Computed values

crystal & symmetry & case & functional & remark & result \\
\hline
Cu & Fm-3m & in uniaxial strain normal to (110), lateral lattice held & DFT (r2SCAN) & not checked against measurements; in r2SCAN an instability sets in before the peak & ideal strength under uniaxial strain (first maximum of the true stress) 22.5 GPa; engineering tensile strain at peak stress 39 %; ideal strength normalized by the longitudinal modulus 0.085 \\
hydrogen-terminated Si(001)-2×1 surface with SB steps in the non-rebonded configuration & - & reaction Si2H6(g) + H* → SiH3* + SiH4(g) (exchange with a surface group; the molecule's Si atom gives one of its own H atoms to the leaving group, and takes the surface's) at a surface Si atom at a step's edge, A = 4.73 nm² per surface cell & transition-state theory on ωB97M-V//r²SCAN+rVV10 with a CCSD(T) cluster correction & not checked against measurements & log10 of the rate in s⁻¹ per unoccupied site for gas-phase reactant at 1 Torr crossing the barrier at 400 °C -9.1; log10 of the rate in s⁻¹ per unoccupied site for gas-phase reactant at 1 Torr crossing the barrier at 600 °C -6.4; log10 of the rate in s⁻¹ per unoccupied site for gas-phase reactant at 1 Torr crossing the barrier at 800 °C -4.7; log10 of the rate in s⁻¹ per unoccupied site for gas-phase reactant at 1 Torr crossing the barrier at 1000 °C -3.5; log10 of the rate constant in s⁻¹ from the adsorbed state at 400 °C -1.8; log10 of the rate constant in s⁻¹ from the adsorbed state at 600 °C 1.4 \\
amorphous InGaZnO$_4$ quenched at 270 K/ps & - & O atom (bonded to 2 In and 2 Zn; 2.54 Å from the defect) at an O vacancy (charge 0; the missing O was bonded to 2 In, 1 Ga and 1 Zn; nearest metals Ga at 1.5 Å, Zn at 2.2 Å, In at 2.3 Å, In at 2.8 Å and Ga at 3.3 Å) & LAK on r²SCAN geometries & such values missed their lab check; a learned potential made the glass & nuclear quadrupole coupling constant C_Q of ¹⁷O 4.48 MHz \\
layered hexagonal (held flat) GaN with compensating vacancies on 2.08% of the cation sites and compensating vacancies on 2.08% of the N sites & - & unstrained Ga$_{47}$N$_{47}$ supercell & r²SCAN+rVV10 & - & cell volume normalized per cation site 22.21 Å³; unit-cell c/a ratio 1.415 \\
gas-phase dissociative electron attachment e⁻ + PhNHMe → C7H8N⁻ (SMILES C[N]c1ccccc1) + H & - & parent molecule: N-methylaniline & r²SCAN-D4//ωB97X-D3(BJ) & not checked against measurements & thermodynamic energy threshold E$_{thr}$ at 0 K 2.10 eV \\
grain boundary diffusion of Pd along the Σ5 (310)[001] symmetric tilt grain boundary in fcc Au & - & - & DFT (r2SCAN) & this method missed its lab check & E$_a$ along [001], with any defect formation energy included 0.95 eV; E$_a$ along [1$\bar{3}$0], with any defect formation energy included 0.98 eV \\
interstitial C at the asymmetric 33.6° grain boundary (-2 -13 5)/(-3 -3 2) (Σ33) in bcc Mo & - & site ranked 56 of 76 from the most stable by a learned potential, 0.72 solute atoms per nm² & LAK + Landauer transport & the same calculation in r2SCAN missed its lab check on pure metals' clean boundaries & added area-specific resistance vs. the undoped boundary 0.041 fΩ m²; specific resistance 0.928 fΩ m²; mean electron reflectivity seen from the ($\bar{2}$ $\bar{1}$3 5) grain 52.4 %; mean electron reflectivity seen from the ($\bar{3}$ $\bar{3}$ 2) grain 51.9 %; Landauer conductance per unit area 0.5617 ×10¹⁵ S/m² \\
isolated neutral N–Si atom pair & - & lowest state found, positive when the dipole vector (− to +) points toward Si & scalar-relativistic r²SCAN & - & dipole moment at a separation of 0.4 Å -2.55 D; dipole moment at a separation of 0.45 Å -2.66 D; dipole moment at a separation of 0.5 Å -2.64 D; dipole moment at a separation of 0.6 Å -2.45 D; dipole moment at a separation of 0.7 Å -2.19 D; dipole moment at a separation of 0.8 Å 0.25 D \\
a regular Ga-O bond near the interface of Al2O3 on Ga-terminated GaAs(001) & - & 0.6 Å into the amorphous Al2O3 from interface 1, the upper cation-terminated (001) face of GaAs against Al2O3, total charge 0, reaction: Ga-O + H2 → Ga-H + H-O & RPBE & one path at one site in one model; not checked against measurements & forward activation energy 0.96 eV; back-reaction barrier, E$_b$,rev 0.33 eV; ΔE$_{rxn}$ 0.64 eV \\
added Sr atom in a-SiN:H (H content 20 at.%) & - & ε$_F$ = E$_g$/2, referenced to the VBM & HSE06 on r²SCAN geometries & not checked against measurements; the glass is a bond-switching model; no lower charge was tried; the guest binds to a flaw of the glass in some cells & most stable charge state 0.00 e \\
amorphous SiO$_2$ with 1.4 × 10¹⁴ free OH groups/cm² & - & etch step (*O)3Si(OH) + HF(g) + HF(g) → (*O)3SiF + HF(g) + H2O(g) (HF replacing OH, with a second HF as the proton's relay), at the silicon atom originally bound to oxygen at 1.62, 1.63, 1.65 and 1.66 Å, with the 1.62 Å bond being cleaved, 1.45 nm² slab model & r²SCAN+rVV10 & one patch of a glass that a learned potential made; one site of one small amorphous model; the surface is metastable, as it has a lower form & slab HOMO energy vs. vacuum before the reaction step -8.00 eV; vacuum-aligned LUMO level of the starting slab -2.22 eV; vacuum-referenced energy of the slab's highest occupied state after reaction and desorption of any volatile product -8.06 eV; E$_{LUMO}$ of the reacted slab (E$_{vac}$ = 0, any gas product removed) -2.30 eV \\
MoSi2 & - & step along [3-31] on the (110) surface, C11b structure, unreconstructed, one layer high, from the vicinal (4 3 -3) surface with terraces 7.9 Å wide, mean over the Si atoms with 6 neighbours within 3.13 Å & DFT-PBEsol & - & displacement Δz from the ideal bulk site along the outward normal of the vicinal surface -0.10 Å; mean bond-length relaxation (d − d$_{bulk}$)/d$_{bulk}$ -1.2 % \\
isolated neutral H–Se atom pair & - & lowest state found, E(AB) − E(A) − E(B) & scalar-relativistic CCSD(T) & not checked against measurements & pair interaction energy at an interatomic distance of 0.6 Å 47.24 eV; pair interaction energy at an interatomic distance of 0.7 Å 26.97 eV; pair interaction energy at an interatomic distance of 0.8 Å 14.49 eV; pair interaction energy at an interatomic distance of 0.9 Å 6.832 eV; pair interaction energy at an interatomic distance of 1 Å 2.183 eV; pair interaction energy at an interatomic distance of 1.1 Å -0.576 eV \\
dissociation of adsorbed Ru(C$_2$H$_4$) into Ru* and C$_2$H$_4$* on Ru(10$\bar{1}$5) & - & - & harmonic transition-state theory on RPBE//rev-vdW-DF2 & no saddle was found on the path & decadic logarithm of the forward rate coefficient in s⁻¹ at 200 °C 10.5; decadic logarithm of the forward rate coefficient in s⁻¹ at 300 °C 11.1; decadic logarithm of the forward rate coefficient in s⁻¹ at 400 °C 11.5; log10(k$_{rev}$/s⁻¹) at 300 °C, per site at unit coverages 10.6 \\
scandium trialuminide & Pm$\bar{3}$m, No. 221 & γ-line for a rigid shift of 1/2[1$\bar{1}$0] on the (111) plane, cut at d = 2.34 Å, in-plane biaxial strain ε$_∥$ = +2% (tension positive) & LDA on r²SCAN geometries & not checked against measurements & unstable stacking-fault energy, relaxed only along the normal 1015 mJ/m²; GSFE at full slip (normal relaxation only) 610 mJ/m² \\
SiO$_2$ on (111)-oriented Si & - & Si atom (bonded to 4 Si at 2.34 to 2.37 Å; 1.5 Å into the Si from the interface) in a stack & hybrid DFT (HSE06) & one small model of the interface & silicon partial atomic charge (IAO scheme, ground state) -0.14 e \\
amorphous In-Zn oxide (In:Zn = 1:2) & - & O atom (bonded to 1 In and 3 Zn; 3.85 Å from the defect) at an O vacancy holding two H (charge +2; as one H on metal and a hydroxyl; the missing O was bonded to 2 In and 2 Zn; nearest metals Zn at 2.0 Å, In at 2.1 Å, In at 2.6 Å, Zn at 3.0 Å and Zn at 3.0 Å) & DFT (r2SCAN) & such values missed their lab check; a learned potential made the glass & nuclear quadrupole coupling constant C_Q of ¹⁷O 3.13 MHz; η (EFG) 0.46 \\
clean W(110) & - & ordered monolayer of the thiol C11H24OS (R-SH → RS* + ½ H2, R = 11-hydroxyundecyl), packing density 4.04 molecules/nm², 2 per supercell & rev-vdW-DF2 & - & number of gauche dihedrals in the tail chains 0 per cell; average number of molecule–surface bonds 3 per molecule; mean d(S_mol–W_surf) 2.48 Å \\
the gas-phase dissociative electron attachment e⁻ + MoCpMe → MoCp⁻ + CH3 & - & - & r²SCAN-D4//ωB97X-D3(BJ) & not checked against measurements & thermodynamic energy threshold E$_{thr}$ at 0 K 1.76 eV \\
a 3-layer stack of WSe2 in AbA CaC AcA stacking & - & sites lettered from the bottom, anions in capitals & HSE06 on r²SCAN+rVV10 geometries & not checked against measurements & theoretical VBM–CBM gap 1.75 eV \\
gaseous ZrOCl2 & - & name: dichlorooxozirconium & binary-encounter-Bethe (BEB) theory on Hartree-Fock orbitals with an ωB97M-V threshold & not checked against measurements; Hartree-Fock's electronic state may differ from DFT's & Maxwellian EII rate coefficient at kT_e = 2 eV 1.7e-16 m³/s; Maxwellian EII rate coefficient at kT_e = 3 eV 1.8e-15 m³/s; Maxwellian EII rate coefficient at kT_e = 5 eV 1.4e-14 m³/s; Maxwellian EII rate coefficient at kT_e = 10 eV 7.6e-14 m³/s \\
monoclinic gallium oxide & - & Nb substitutional on Ga (Nb$_{\mathrm{Ga}}$), 4i Wyckoff site, 6 O neighbours, mean distance 2.00 Å & hybrid DFT (HSE06) & a lower state may be missing & photoluminescence linewidth at 300 K for recombination of a valence-band hole with the defect in charge state +1 0.70 eV \\
gas-phase reaction NbBr$_2$⁻ → NbBr + Br⁻ & - & - & ωB97M-V//ωB97X-D3(BJ) & not checked against measurements; a ground state's spin is unsure & dissociation energy at 0 K 2.66 eV \\
SnO$_2$:Cl (P42/mnm, 3.12% of the O sublattice, [Cl] = 1.7×10²¹ cm⁻³) & - & ordered neutral dopants, lattice constants fixed at pristine r2SCAN values, dopant site symmetry mm2, SOC neglected & LAK on r²SCAN geometries & not checked against measurements; another form is close in energy, and other methods may prefer it & E$_F$ − E$_{CBM}$ 1.500 eV \\